DFT results

According to DFT-r2SCAN, Hf3CN2 in P-3m1 (remark: doubtful: two programs disagree under PBEsol) has an E_form of -1.69 eV per atom.
According to SevenNet-0 (machine-learned potential), Ga2In3P4As in Imm2 (-1% isotropic strain within the (001) plane) (remark: without LO-TO splitting) has a highest-frequency Γ mode without LO–TO splitting of 326 cm^-1.
At the rev-vdW-DF2 level, Sn3AuNi4 in P4/mmm (constrained to the Ni4AuGa3 lattice) shows an electronic DOS in a window of about ±0.2 eV centered on the Fermi energy of 0.380 states/eV per atom.
According to DFT-HSE06, MgCaSi in P4/nmm (remark: doubtful: it includes the strain energy of another functional's geometry) has an E_form of -0.44 eV per atom.
According to DFT-r2SCAN, Ti2HfN2 in Immm (under 5 GPa pressure) has a longest center-to-vertex distance in the Ti coordination polyhedron of 2.088 Å and a ΔV/V_0 of -2.247 %.
At the CHGNet 0.3.0 (machine-learned potential) level, Pt10TaHf in C2/m (-1% isotropic strain within the (001) plane) shows a V/N of 16.0 Å^3/atom.
At the DFT-PBEsol level, Na5RbH6 in P-62m shows a V/N of 16.0 Å^3/atom.
According to DFT-PBEsol, α-ThSi2-type LaGe2 in I41/amd (+1% uniaxial strain along [001]) (remark: doubtful) has an electronic DOS in a window of about ±0.2 eV centered on the Fermi energy of 0.379 states/eV per atom.